Calculated properties

CH₃NCO adsorbed on the Ru (10-11) facet | rev-vdW-DF2 (remark: this method missed its lab check on binding energies) | ΔG_ads (harmonic approximation, 200 °C, 10 Pa) -0.84 eV | ΔG_ads (harmonic approximation, 300 °C, 10 Pa) -0.56 eV | ΔG_ads (harmonic approximation, 400 °C, 10 Pa) -0.29 eV
CH₃CHCH₂ adsorbate on Ni-terminated δ-Ni₂Si(100) (lattice axes b < a < c) | r2SCAN+rVV10//rev-vdW-DF2 (remark: the same calculation in rev-vdW-DF2 missed its lab check on binding energies) | ΔG_ads (harmonic approximation, 200 °C, 10 Pa) -0.27 eV | ΔG_ads (harmonic approximation, 300 °C, 10 Pa) -0.02 eV | ΔG_ads (harmonic approximation, 400 °C, 10 Pa) 0.23 eV
CH₃OH/CoSi₂(110) with mixed Co/Si termination | rev-vdW-DF2 (remark: this method missed its lab check on binding energies) | ΔG_ads (harmonic approximation, 200 °C, 10 Pa) 0.53 eV | ΔG_ads (harmonic approximation, 300 °C, 10 Pa) 0.77 eV | ΔG_ads (harmonic approximation, 400 °C, 10 Pa) 1.00 eV
AlH₃ adsorbed on the Ir (111) facet | optB88-vdW//rev-vdW-DF2 (remark: the same calculation in rev-vdW-DF2 missed its lab check on binding energies; a bond is so stretched that an adsorbate may be little more than its pieces) | ΔG_ads (harmonic approximation, 200 °C, 10 Pa) -2.84 eV | ΔG_ads (harmonic approximation, 300 °C, 10 Pa) -2.59 eV | ΔG_ads (harmonic approximation, 400 °C, 10 Pa) -2.36 eV
AlCl on Al-terminated Al₃Ti(110) | optB88-vdW//rev-vdW-DF2 (remark: the same calculation in rev-vdW-DF2 missed its lab check on binding energies) | ΔG_ads (harmonic approximation, 200 °C, 10 Pa) -0.82 eV | ΔG_ads (harmonic approximation, 300 °C, 10 Pa) -0.59 eV | ΔG_ads (harmonic approximation, 400 °C, 10 Pa) -0.37 eV
Rh(acac)(CO)2 adsorbed on Rh(211), acac: acetylacetonate | r2SCAN+rVV10//rev-vdW-DF2 (remark: the same calculation in rev-vdW-DF2 missed its lab check on binding energies; some starts fell apart, so it may be short-lived; the slab's lower magnetic state isn't used) | ΔG_ads (harmonic approximation, 200 °C, 10 Pa) -3.40 eV | ΔG_ads (harmonic approximation, 300 °C, 10 Pa) -3.11 eV | ΔG_ads (harmonic approximation, 400 °C, 10 Pa) -2.82 eV
CH3NH2 adsorbed on Si-terminated C49-TiSi2(021) (axes a < c < b) | r2SCAN+rVV10//rev-vdW-DF2 (remark: the same calculation in rev-vdW-DF2 missed its lab check on binding energies) | ΔG_ads (harmonic approximation, 200 °C, 10 Pa) 0.12 eV | ΔG_ads (harmonic approximation, 300 °C, 10 Pa) 0.36 eV | ΔG_ads (harmonic approximation, 400 °C, 10 Pa) 0.59 eV
HF on Si-terminated RhSi(011) (MnP prototype, axes b < a < c) | r2SCAN+rVV10//rev-vdW-DF2 (remark: the same calculation in rev-vdW-DF2 missed its lab check on binding energies) | ΔG_ads (harmonic approximation, 200 °C, 10 Pa) 0.58 eV | ΔG_ads (harmonic approximation, 300 °C, 10 Pa) 0.77 eV | ΔG_ads (harmonic approximation, 400 °C, 10 Pa) 0.95 eV
MoO2(acac)2 adsorbed on Mo(111), acac: acetylacetonate | optB88-vdW//rev-vdW-DF2 (remark: the same calculation in rev-vdW-DF2 missed its lab check on binding energies; some starts fell apart, so it may be short-lived) | ΔG_ads (harmonic approximation, 200 °C, 10 Pa) -5.10 eV | ΔG_ads (harmonic approximation, 300 °C, 10 Pa) -4.71 eV | ΔG_ads (harmonic approximation, 400 °C, 10 Pa) -4.34 eV
cyclo-[CH₂CH₂CH₂CHCH] on Al-terminated RuAl(100) | r2SCAN+rVV10//rev-vdW-DF2 (remark: the same calculation in rev-vdW-DF2 missed its lab check on binding energies) | ΔG_ads (harmonic approximation, 200 °C, 10 Pa) 0.43 eV | ΔG_ads (harmonic approximation, 300 °C, 10 Pa) 0.71 eV | ΔG_ads (harmonic approximation, 400 °C, 10 Pa) 0.99 eV
Al(Me-amd)Cl₂/Al₃Sc(111) (Al/Sc termination), Me-amd: N,N'-dimethylacetamidinate | optB88-vdW//rev-vdW-DF2 (remark: the same calculation in rev-vdW-DF2 missed its lab check on binding energies; a pose with a barely broken bond is lower; some starts fell apart, so it may be short-lived) | ΔG_ads (harmonic approximation, 200 °C, 10 Pa) -0.08 eV | ΔG_ads (harmonic approximation, 300 °C, 10 Pa) 0.23 eV | ΔG_ads (harmonic approximation, 400 °C, 10 Pa) 0.53 eV
Al(C2H5)2Cp adsorbed on Al-terminated θ-CuAl2(001) | rev-vdW-DF2 (remark: this method missed its lab check on binding energies) | ΔG_ads (harmonic approximation, 200 °C, 10 Pa) 0.39 eV | ΔG_ads (harmonic approximation, 300 °C, 10 Pa) 0.72 eV | ΔG_ads (harmonic approximation, 400 °C, 10 Pa) 1.05 eV
CH₃CH₂I adsorbed on the Pt (111) facet | rev-vdW-DF2 (remark: this method missed its lab check on binding energies) | ΔG_ads (harmonic approximation, 200 °C, 10 Pa) 0.01 eV | ΔG_ads (harmonic approximation, 300 °C, 10 Pa) 0.25 eV | ΔG_ads (harmonic approximation, 400 °C, 10 Pa) 0.49 eV
CH₃CH(CH₃)CH₃ adspecies on the Si termination of tetragonal WSi₂(112) | rev-vdW-DF2 (remark: this method missed its lab check on binding energies) | ΔG_ads (harmonic approximation, 200 °C, 10 Pa) 0.70 eV | ΔG_ads (harmonic approximation, 300 °C, 10 Pa) 0.92 eV | ΔG_ads (harmonic approximation, 400 °C, 10 Pa) 1.13 eV
atomic iodine adsorbed on HfN(100) exposing both Hf and N atoms | r2SCAN+rVV10//rev-vdW-DF2 (remark: the same calculation in rev-vdW-DF2 missed its lab check on binding energies; the program warned about an electronic state) | ΔG_ads (harmonic approximation, 200 °C, 10 Pa) -3.07 eV | ΔG_ads (harmonic approximation, 300 °C, 10 Pa) -2.87 eV | ΔG_ads (harmonic approximation, 400 °C, 10 Pa) -2.67 eV
SiI₃N(CH₃)₂ adspecies on the Si termination of tetragonal MoSi₂(112) | rev-vdW-DF2 (remark: this method missed its lab check on binding energies) | ΔG_ads (harmonic approximation, 200 °C, 10 Pa) 0.36 eV | ΔG_ads (harmonic approximation, 300 °C, 10 Pa) 0.67 eV | ΔG_ads (harmonic approximation, 400 °C, 10 Pa) 0.97 eV
C2H2 adsorbed on Ni/Si-terminated NiSi(010) (axes b < a < c) | r2SCAN+rVV10//rev-vdW-DF2 (remark: the same calculation in rev-vdW-DF2 missed its lab check on binding energies) | ΔG_ads (harmonic approximation, 200 °C, 10 Pa) -1.83 eV | ΔG_ads (harmonic approximation, 300 °C, 10 Pa) -1.57 eV | ΔG_ads (harmonic approximation, 400 °C, 10 Pa) -1.31 eV
CH4 adsorbed on Mo/N-terminated β-Mo2N(001) | r2SCAN+rVV10//rev-vdW-DF2 (remark: the same calculation in rev-vdW-DF2 missed its lab check on binding energies) | ΔG_ads (harmonic approximation, 200 °C, 10 Pa) 0.59 eV | ΔG_ads (harmonic approximation, 300 °C, 10 Pa) 0.77 eV | ΔG_ads (harmonic approximation, 400 °C, 10 Pa) 0.94 eV
SiClF₃ on Si-terminated Mo₅Si₃(110) | r2SCAN+rVV10//rev-vdW-DF2 (remark: the same calculation in rev-vdW-DF2 missed its lab check on binding energies) | ΔG_ads (harmonic approximation, 200 °C, 10 Pa) 0.85 eV | ΔG_ads (harmonic approximation, 300 °C, 10 Pa) 1.08 eV | ΔG_ads (harmonic approximation, 400 °C, 10 Pa) 1.30 eV
AlBr₃ on Al-terminated gamma-TiAl(110) | RPBE//rev-vdW-DF2 (remark: the same calculation in rev-vdW-DF2 missed its lab check on binding energies) | ΔG_ads (harmonic approximation, 200 °C, 10 Pa) 0.05 eV | ΔG_ads (harmonic approximation, 300 °C, 10 Pa) 0.31 eV | ΔG_ads (harmonic approximation, 400 °C, 10 Pa) 0.56 eV
HCN adsorbed on the Co (0001) facet | r2SCAN+rVV10//rev-vdW-DF2 (remark: the same calculation in rev-vdW-DF2 missed its lab check on binding energies) | ΔG_ads (harmonic approximation, 200 °C, 10 Pa) -0.85 eV | ΔG_ads (harmonic approximation, 300 °C, 10 Pa) -0.60 eV | ΔG_ads (harmonic approximation, 400 °C, 10 Pa) -0.35 eV
C₂H₂* on mixed Ru/Si-terminated RuSi(110) (CsCl structure) | rev-vdW-DF2 (remark: this method missed its lab check on binding energies) | ΔG_ads (harmonic approximation, 200 °C, 10 Pa) -0.57 eV | ΔG_ads (harmonic approximation, 300 °C, 10 Pa) -0.31 eV | ΔG_ads (harmonic approximation, 400 °C, 10 Pa) -0.04 eV
Hacac adsorbed on Cu(111), Hacac: acetylacetone (enol) | rev-vdW-DF2 (remark: this method missed its lab check on binding energies) | ΔG_ads (harmonic approximation, 200 °C, 10 Pa) 0.65 eV | ΔG_ads (harmonic approximation, 300 °C, 10 Pa) 0.89 eV | ΔG_ads (harmonic approximation, 400 °C, 10 Pa) 1.13 eV
atomic I surface species on the Si-terminated (10-12) face of NbSi₂ | optB88-vdW//rev-vdW-DF2 (remark: the same calculation in rev-vdW-DF2 missed its lab check on binding energies) | ΔG_ads (harmonic approximation, 200 °C, 10 Pa) -1.77 eV | ΔG_ads (harmonic approximation, 300 °C, 10 Pa) -1.56 eV | ΔG_ads (harmonic approximation, 400 °C, 10 Pa) -1.36 eV
cyclo[C(CH3)CH2CH2CH2CH] adsorbed on Si-terminated PtSi(011) (axes b < a < c) | optB88-vdW//rev-vdW-DF2 (remark: the same calculation in rev-vdW-DF2 missed its lab check on binding energies) | ΔG_ads (harmonic approximation, 200 °C, 10 Pa) -0.38 eV | ΔG_ads (harmonic approximation, 300 °C, 10 Pa) -0.09 eV | ΔG_ads (harmonic approximation, 400 °C, 10 Pa) 0.19 eV
W((CH3)3CN)2(N(CH3)2)2 adsorbed on W(110) | r2SCAN+rVV10//rev-vdW-DF2 (remark: the same calculation in rev-vdW-DF2 missed its lab check on binding energies) | ΔG_ads (harmonic approximation, 200 °C, 10 Pa) -3.34 eV | ΔG_ads (harmonic approximation, 300 °C, 10 Pa) -2.94 eV | ΔG_ads (harmonic approximation, 400 °C, 10 Pa) -2.54 eV
SiI₂ on Si-terminated TaSi₂(10-12) | r2SCAN+rVV10//rev-vdW-DF2 (remark: the same calculation in rev-vdW-DF2 missed its lab check on binding energies; some starts fell apart, so it may be short-lived) | ΔG_ads (harmonic approximation, 200 °C, 10 Pa) -1.19 eV | ΔG_ads (harmonic approximation, 300 °C, 10 Pa) -0.93 eV | ΔG_ads (harmonic approximation, 400 °C, 10 Pa) -0.66 eV
N₂/CoSi(100) with mixed Co/Si termination | rev-vdW-DF2 (remark: this method missed its lab check on binding energies) | ΔG_ads (harmonic approximation, 200 °C, 10 Pa) 0.12 eV | ΔG_ads (harmonic approximation, 300 °C, 10 Pa) 0.34 eV | ΔG_ads (harmonic approximation, 400 °C, 10 Pa) 0.56 eV
SiBr₂Cl₂/TiSi(210) adsorption system (Si-terminated surface, crystal axes chosen so that b < c < a) | r2SCAN+rVV10//rev-vdW-DF2 (remark: the same calculation in rev-vdW-DF2 missed its lab check on binding energies) | ΔG_ads (harmonic approximation, 200 °C, 10 Pa) 0.59 eV | ΔG_ads (harmonic approximation, 300 °C, 10 Pa) 0.84 eV | ΔG_ads (harmonic approximation, 400 °C, 10 Pa) 1.09 eV
Al(CH₃CH(CH₂)CH₃)Cl₂ adsorbed on Al/Ir-terminated IrAl(110) | rev-vdW-DF2 (remark: this method missed its lab check on binding energies) | ΔG_ads (harmonic approximation, 200 °C, 10 Pa) -0.75 eV | ΔG_ads (harmonic approximation, 300 °C, 10 Pa) -0.47 eV | ΔG_ads (harmonic approximation, 400 °C, 10 Pa) -0.18 eV
CH₃Cl adsorbed on the Ni (111) facet | optB88-vdW//rev-vdW-DF2 (remark: the same calculation in rev-vdW-DF2 missed its lab check on binding energies) | ΔG_ads (harmonic approximation, 200 °C, 10 Pa) 0.55 eV | ΔG_ads (harmonic approximation, 300 °C, 10 Pa) 0.76 eV | ΔG_ads (harmonic approximation, 400 °C, 10 Pa) 0.97 eV
SiBr2 adsorbed on Si-terminated ZrSi2(021) (axes c < a < b) | optB88-vdW//rev-vdW-DF2 (remark: the same calculation in rev-vdW-DF2 missed its lab check on binding energies; some starts fell apart, so it may be short-lived) | ΔG_ads (harmonic approximation, 200 °C, 10 Pa) -1.00 eV | ΔG_ads (harmonic approximation, 300 °C, 10 Pa) -0.74 eV | ΔG_ads (harmonic approximation, 400 °C, 10 Pa) -0.48 eV